First-principles data

When Mn2IrPt in C2/m is calculated with PET-OMat-S (machine-learned potential) (remark: not the ground state), the lowest optical phonon frequency at Γ (imaginary shown as negative) is 66.86 1/cm.
We ran GGA-PBE on Au substituting for Hg (site 4 of 4) in Hg4ZnSe5 in R3m (8.33% Au) and found that its unit-cell parameter a is 4.343 Å, its length of lattice vector c is 53.23 Å, its average distance from the impurity site to the 4 nearest atoms is 2.592 Å and its per-atom volume change ΔV/V$_{0}$ is -1.169 %.
When Al$_{2}$In$_{2}$P$_{2}$AsSb in Pm is calculated with GGA-PBEsol, the theoretical bandgap is 0.35 eV.
We ran GGA-PBE on a neutral vacant C site (site 2 of 3) in Si$_{3}$C$_{2}$Ge in C2 (periodic cell with 36 atoms) and found that its average outward displacement of the defect's nearest neighbors is 0.076 Å and its largest displacement of a host atom is 0.452 Å.
When S substituting for F in PbF2 in Fm-3m (1 in 16) is calculated with GGA-PBEsol, the unit-cell parameter a is 5.964 Å, the average distance from the impurity site to the 4 nearest atoms is 2.697 Å and the per-atom volume change ΔV/V$_{0}$ is 3.734 %.
When L12-ordered PtFe$_{3}$ is calculated with GGA-PBEsol, the D(E) averaged from about 0.2 eV below to about 0.2 eV above E$_{F}$ is 1.094 states/eV per atom, the average Fermi velocity is 3.142 10⁵ m/s, the near-E$_{F}$ spin polarization is -66.18 % and the largest atomic spin magnetic moment is 2.744 μB. Measurements on PtFe3 (Pm-3m) find an ordered moment of 2.7 μB (ordered fcc, for Fe).
When a Ga-for-W substitution (site 2 of 2) in NbW$_{2}$MoSe$_{8}$ in Pmm2 (1 out of 4) is calculated with PET-OMat-S (machine-learned potential) (remark: doubtful: it includes the strain energy of another functional's geometry), the substitution energy E$_{sub}$ is 2.66 eV.
We ran GGA-PBE on Cs2SnPbI6 in Pmn21 and found that its formation energy per atom is -1.14 eV atom⁻¹.
We ran r²SCAN on a Zn-for-Si substitution in A15 Cr$_{3}$Si (25% Zn-doped) and found that its unit-cell parameter a is 4.485 Å, its average distance from the impurity site to the 12 nearest atoms is 2.524 Å and its per-atom volume change ΔV/V$_{0}$ is 0.837 %.
We ran MACE-MPA-0 (machine-learned potential) on Mg$_{2}$GeSiO$_{6}$ in R3 and found that its Hill shear modulus is 105.6 GPa, its E$_{Hill}$ is 263.9 GPa, its elastic tensor component C$_{11}$ is 372.1 GPa, its elastic tensor component C$_{12}$ is 131.5 GPa, its elastic tensor component C$_{13}$ is 70.47 GPa and its elastic tensor component C$_{33}$ is 309.6 GPa.
When a Cd-for-Sn substitution in IrSn$_{2}$ in Fm-3m (1 out of 16) is calculated with GGA-PBEsol, the unit-cell parameter a is 6.342 Å, the average distance from the impurity site to the 4 nearest atoms is 2.817 Å and the per-atom volume change ΔV/V$_{0}$ is -0.267 %.
When AlB$_{2}$P$_{2}$As in P3m1 is calculated with HSE06@PBE, the theoretical bandgap is 1.20 eV.
We ran PET-OMat-S (machine-learned potential) on the Ga$_{2}$AlP$_{2}$Sb(11-20) surface in P3m1 (8.0 Å thin film) and found that its surface energy γ is 0.53 J/m².
When the vacancy-ordered double perovskite Cs$_{2}$SnCl$_{6}$(1 1 0) surface in Fm-3m (3.7 Å thin film) is calculated with GGA-PBEsol, the ionisation energy is 7.00 eV.
We ran GGA-PBEsol on a nanosheet of PdPtSe$_{2}$S$_{2}$ and found that its theoretical bandgap is 1.23 eV.
When the Pb$_{2}$SSe(1 0 0) surface in P4/nmm (4.3 Å thin film) is calculated with GGA-PBEsol, the surface energy γ is 0.26 J/m².
When Sr$_{4}$Se$_{3}$S in Pm-3m is calculated with GGA-PBEsol, the low-frequency dielectric constant is 12.0.
We ran SevenNet-l3i5 (machine-learned potential) on CoAuSi2 in Pmn21 and found that its formation energy per atom is -0.10 eV atom⁻¹.
We ran r2SCAN+D3(BJ) on the (100) surface of In2S2Se in C2 (19.8 Å film) and found that its electron affinity is 5.47 eV.
When a sheet of Ge2TeSe in Pmc21 (1 layer) is calculated with rev-vdW-DF2, the electron affinity is 3.69 eV.
When the triclinic RuP$_{4}$(0 0 1) surface (18.5 Å thin film) is calculated with GGA-PBE, the ionisation energy is 5.14 eV.
When the half-Heusler ZrCoBi(1 1 0) surface (6.6 Å thin film) is calculated with r²SCAN (remark: doubtful: the gap is so narrow that the bands may be crossed or inverted), the theoretical smallest direct gap is 0.071 eV.
We ran r²SCAN on the (010) surface of CaPtGa in Pnma (8.8 Å film) and found that its D(E) averaged from about 0.2 eV below to about 0.2 eV above E$_{F}$ is 0.536 states/eV per atom.
We ran PBE+D3(BJ) on BiSbSeTe$_{2}$ in R3m and found that its Hill shear modulus is 24.57 GPa, its E$_{Hill}$ is 60.91 GPa, its elastic tensor component C$_{11}$ is 82.85 GPa, its elastic tensor component C$_{12}$ is 20.03 GPa, its elastic tensor component C$_{13}$ is 26.38 GPa and its elastic tensor component C$_{33}$ is 48.30 GPa.